First-principles data

Calculations on Rb2KTcO4 (space group I-4) with GGA-PBEsol (remark: without LO-TO splitting) yield a highest-frequency Γ mode without LO–TO splitting of 788 1/cm.
Calculations on a neutral Y-site vacancy (VY) in tetragonal yttrium platinum arsenide (YPt<sub>5</sub>As) (space group P4/mmm) (28-atom cell) with GGA-PBEsol yield a N(E) within ~0.4 eV of E<sub>F</sub> of 0.390 states/eV per atom.
Calculations on the neutral N self-interstitial (N<sub>i</sub>) in perovskite LaNO<sub>2</sub>Zr (40-atom cell, from the pure elements) with r2SCAN+D3(BJ) yield an E<sub>f</sub> of 1.30 eV.
Calculations on a (010) film of Mn-Fe compound Mn<sub>5</sub>Fe (about 11 Å thick, with V for the outermost Mn) with GGA-PBEsol yield a N(E) within ~0.2 eV of E<sub>F</sub> of 1.379 states/eV per atom and a spin polarization around the Fermi energy of -0.47 %.
With HSE06, we obtain for a neutral P-site vacancy (VP) (6-fold site) in hexagonal zirconium ruthenium phosphide (ZrRu<sub>6</sub>P<sub>4</sub>) (space group P-6m2) (33-atom cell, from the pure elements) (remark: doubtful: it includes the strain energy of another functional's geometry) an E<sub>f</sub> of 4.97 eV.
With HSE06, we obtain for the (100) face of baryte (BaO<sub>4</sub>S) (4.4 Å film) a mean nearest-neighbour (NN) spacing of 1.677 Å, a slab thickness between the outermost nuclei of 3.902 Å and a shortest interatomic distance of 1.458 Å.
Calculations on a Co substitutional on Rh (CoRh) in orthorhombic calcium yttrium rhodium germanide (CaYRh<sub>4</sub>Ge<sub>4</sub>) (space group Cmmm) (1 in 12) with GGA-PBEsol yield a substitutional energy of 0.80 eV.
Calculations on the (001) orthorhombic La-Sc-Ga compound LaSc<sub>2</sub>Ga<sub>4</sub> surface (space group Immm) (8.8 Å film) with SG4 yield a work function φ of 3.25 eV.
With rVV10, we obtain for monoclinic F<sub>2</sub>NiS<sub>6</sub> (space group C2/m) (remark: not the ground state) a net spin moment of 0.22 μB per atom.
With HSE06, we obtain for the (101) tetragonal GaKPo<sub>2</sub> surface (space group I4/mcm) (8.2 Å film) a surface energy γ of 0.24 J/m2.
Calculations on trigonal ordered Ta<sub>0.375</sub>Nb<sub>0.625</sub>N (space group P3m1) with PET-OMat-S (machine-learned potential) yield an arithmetic mean of the Voigt and Reuss shear moduli of 215.3 GPa, an E<sub>VRH</sub> of 529.9 GPa, an elastic stiffness c11 of 603.2 GPa, an elastic stiffness c12 of 188.1 GPa, an elastic stiffness c13 of 152.4 GPa and an elastic stiffness c33 of 762.9 GPa.
Calculations on tetragonal Nb-Ni-Al compound NbNi<sub>2</sub>Al (space group P4/mmm) with optB88-vdW (remark: doubtful: it includes the strain energy of another functional's geometry) yield an enthalpy of formation of -0.43 eV per atom.
Calculations on tetragonal Nb-Ni-Al compound NbNiAl<sub>2</sub> (space group P4/mmm) with rVV10 yield a N(E) within ~0.4 eV of E<sub>F</sub> of 0.410 states/eV per atom.
Calculations on an In substitutional on Hg (InHg) (site 1 of 2) in tetragonal copper mercury gallium sulfide (CuHg<sub>2</sub>GaS<sub>4</sub>) (space group I-4) (1 in 8) with r²SCAN yield a unit cell dimension a of 5.697 Å, a c lattice constant of 10.95 Å, a ⟨d⟩ from the doped site to its 4 NNs of 2.523 Å and a relative variation of the volume per atom of 1.032 %.
Calculations on an Au substitutional on Pt (AuPt) in tetragonal Y-Pt-Cu-Ga compound YPtCuGa<sub>2</sub> (space group P4/nmm) (1 in 6) with GGA-PBEsol (remark: doubtful: it relaxed to a cell whose proportions differ from the given one's by over 8%) yield a substitutional energy of 0.72 eV.
With LDA, we obtain for a neutral S-site vacancy (VS) (site 4 of 5) in monoclinic Mo<sub>3</sub>S<sub>5</sub>Se<sub>3</sub>Ti (space group Cm) (24-atom cell) a N(E) within ~0.4 eV of E<sub>F</sub> of 0.401 states/eV per atom.
With HSE06, we obtain for a neutral Te-on-Cd antisite defect (TeCd) in rhombohedral CdHg<sub>3</sub>Se<sub>3</sub>Te (space group R3m) (32-atom cell) (remark: doubtful) a net μ<sub>spin</sub> per cell of 0.000 μ_B.
With LDA, we obtain for the (110) orthorhombic Pt-Sn compound Pt<sub>3</sub>Sn<sub>2</sub> surface (space group Pnma) (8.9 Å film) a calculated band gap of 0.00 eV.
Calculations on a Ga substitutional on Si (GaSi) in tetragonal cerium manganese silicide (CeMnSi) (space group P4/nmm) (1 in 8) with HSE06 yield a N(E) within ~0.4 eV of E<sub>F</sub> of 0.758 states/eV per atom.
With PBEsol+D3(BJ), we obtain for the (11-20) rhombohedral ordered In<sub>0.8</sub>Ga<sub>0.2</sub>As surface (space group R3m) (8.5 Å film) (remark: doubtful: it includes the strain energy of another functional's geometry) a surface energy γ of 0.76 J/m2.
With optB86b-vdW, we obtain for a neutral Ti-site vacancy (VTi) (8-fold site) in hexagonal titanium phosphide (Ti<sub>5</sub>P<sub>3</sub>) (space group P6<sub>3</sub>/mcm) (32-atom cell) a N(E) within ~0.4 eV of E<sub>F</sub> of 0.873 states/eV per atom.
Calculations on a neutral Pt-site vacancy (VPt) in orthorhombic Co-Pt-Ni compound Co<sub>2</sub>PtNi<sub>3</sub> (space group Amm2) (36-atom cell, from the pure elements) with r²SCAN yield an E<sub>f</sub> of 1.81 eV.
Calculations on the (010) monoclinic AuSbSrTe<sub>3</sub> surface (space group P2<sub>1</sub>/m) (11.0 Å film) with GGA-PBEsol yield a surface energy γ of 0.44 J/m2.
With r2SCAN+rVV10, we obtain for the (010) monoclinic As<sub>4</sub>Ga<sub>2</sub>In<sub>3</sub>P surface (space group Cm) (4.2 Å film) a calculated band gap of 1.91 eV.
With PET-OMat-S (machine-learned potential), we obtain for monoclinic ordered Fe<sub>8</sub>In<sub>0.5</sub>Ga<sub>0.5</sub> (space group C2/m) a ΔH<sub>mix</sub> relative to Fe<sub>8</sub>Ga (I4/mmm) and Fe<sub>8</sub>In (I4/mmm) of 5.399 meV per atom.
Calculations on a Ge substitutional on As (GeAs) (next to 2 Al and 2 Ga) in tetragonal ordered Ga<sub>0.75</sub>Al<sub>0.25</sub>As (space group P-4m2) (1 in 16) with HSE06 (remark: doubtful: it includes the strain energy of another functional's geometry) yield a substitutional energy of 2.00 eV.
With HSE06, we obtain for YRuPbSi (space group P21/m) an atomic volume of 20.7 A^3/atom.
With GGA-PBEsol, we obtain for a neutral Ni-site vacancy (VNi) (site 1 of 4) in tetragonal Fe-Ni-Zn compound FeNi<sub>9</sub>Zn<sub>2</sub> (space group P4/mmm) (48-atom cell, from the pure elements) an E<sub>f</sub> of 1.90 eV.
Calculations on orthorhombic AgCuSc<sub>2</sub>Sr<sub>2</sub>Te<sub>6</sub> (space group Amm2) with HSE06 yield a ρ<sub>calc</sub> of 5.829 g/cm^3, a mean nearest-neighbour (NN) spacing of 2.843 Å, a unit cell dimension a of 11.02 Å, a cell parameter along the b axis of 4.302 Å, a c lattice constant of 14.46 Å and a Cu–neighbour distance averaged over the 4 closest atoms of 2.631 Å.
Calculations on the (100) tetragonal Ti-Ag-Al compound TiAgAl<sub>2</sub> surface (space group I-4m2) (5.8 Å film) with r²SCAN yield a surface energy γ of 1.69 J/m2.
With SevenNet-0 (machine-learned potential), we obtain for the (010) face of orthorhombic lithium niobium oxide (Li<sub>3</sub>NbO<sub>4</sub>) (space group Pmn2<sub>1</sub>) (11.2 Å film) a surface energy γ of 0.44 J/m2.
With GGA-PBEsol, we obtain for rhombohedral As<sub>4</sub>BiLa<sub>5</sub> (space group R-3m) an atomic volume of 29.7 A^3/atom.